DFT results

At the r²SCAN level, RbMn2Bi2 (space group I4/mmm) shows a ΔEf of -0.2 eV atom⁻¹.